First-principles data

Crystal & Symmetry & Theory & Result \\
\hline
monoclinic Zr4Pt2In5 & No. 10 & DFT-r2SCAN & real dielectric function ε_1(633 nm) 1.8; absorptive part ε_2 of the complex permittivity for 633 nm light 24 \\
orthorhombic Ta6Fe5Ru & No. 65 & DFT-r2SCAN & principal EFG component V_zz at the Ru site -1.49 ×10²¹ V/m²; η of the EFG at Ru 0.57; unsigned quadrupole coupling constant (QCC) of Ru 16.5 MHz; highest NQR transition frequency for Ru 4.70 MHz \\
Pu2SeF4 & R-3m & DFT-r2SCAN & average volume per atom 15.9 Å3/atom \\
MnPO4·H2O & C2/c & r2SCAN+U & bulk elastic modulus 71 GPa \\
Y6Sn2BiSe3 & C2/m & r2SCAN+rVV10 & L* (CIELAB colour) 68; a* (CIELAB colour) 0.00; CIELAB b* (+ yellow, − blue) 0.00; C*_ab 0.00 \\
Na2SrCeO4 & P2/m & DFT-r2SCAN & d_NN(Ce–O) 2.18 angstrom; d_NN(Na–O) 2.48 angstrom; d_NN(Sr–O) 2.48 angstrom \\
rhombohedral NaTl2HoI6 & No. 146 & r2SCAN+rVV10 & density-of-states mass of conduction electrons 4.2 m_e; effective conduction band density of states (300 K) 2.2e+20 cm⁻³; CB1–CB2 separation 0.00 eV; hole effective mass m_h* 1.7 m_e; effective hole mass for density of states calculations 4.7 m_e; hole effective density of states (Nv) at 300 K 2.5e+20 cm⁻³ \\
Zr2NiGe2 & C2/m & DFT-r2SCAN & number of 4p electrons per germanium atom in filled states 3.1; mean energy of the filled germanium 4p states measured from the Fermi level -3.55 eV \\
C8H20N2O4 & P-1 & r2SCAN+rVV10 & band-gap shift per unit pressure -29.9 meV/GPa; theoretical V(dE_g/dV) 0.41 eV; theoretical hydrostatic deformation potential of the lowest direct gap (dE/d ln V) 0.39 eV; modulus of hydrostatic compression 13.6 GPa \\
rhombohedral PdPt3In4 & No. 146 & DFT-r2SCAN & L* (CIELAB colour) 81; a* (CIELAB colour) 0.00; CIELAB b* (+ yellow, − blue) 4; C*_ab 4 \\
monoclinic Ag3UI2Br6 & No. 12 & r2SCAN+U & principal EFG component V_zz at the I site -35.5 ×10²¹ V/m²; η of the EFG at I 0.65; unsigned quadrupole coupling constant (QCC) of I 590 MHz; highest NQR transition frequency for I 166 MHz \\
monoclinic CrVCl4 & No. 15 & r2SCAN+U & E_f -1.48 eV per atom \\